Computed values

Crystal, Space group, System, Functional, Remark, Result, measured
ReTe2, Pa-3, "(001) surface, 6.5 Å film", DFT (PBE), -, vacuum work function 3.98 eV, -
TiPbTe₃, #160, "2D form, 2 ML", rev-vdW-DF2, -, density of states within about 0.2 eV of the Fermi energy 0.565 states/eV per atom, -
CoPd, P-6m2, -, DFT (PBE), -, net magnetic moment μ 1.13 μB per atom, CoPd (phase not stated): saturation moment per atom = 1.16 μB
NiRu₃, #187, at a (0001) biaxial strain of +1%, DFT (PBE), -, unit-cell edge length a 2.724 Å; unit-cell edge length c 8.334 Å, -
L21 Co₂CrSi, -, "Nb replacing Cr, site fraction 1/8", DFT (PBEsol), -, density of states within about 0.4 eV of the Fermi energy 0.687 states/eV per atom; spin polarisation of the electronic states near the Fermi level 61.89 %; total spin moment per cell 31 Bohr magnetons; maximum local spin moment 1.986 Bohr magnetons, -
NiSbTe₄, #10, "neutral H in an interstitial position, supercell size: 24 atoms, reference: pure elements", DFT (PBE), -, E_form 0.58 eV, -
SrMg2Bi2, P-3m1, "neutral Mg vacancy, 30-atom cell, from the pure elements", DFT (PBEsol), -, E_form 2.01 eV, -
Al₂InSb₃, #156, "neutral Al vacancy (site 2 of 2), supercell size: 24 atoms, reference: pure elements", PBEsol+D3, doubtful: it includes the strain energy of another functional's geometry, E_form 2.41 eV, -